DFT results

When Ti$_{6}$AgTe$_{2}$ (P-62m, #189) is calculated with HSE06, the average volume per atom is 18.1 A^3/atom.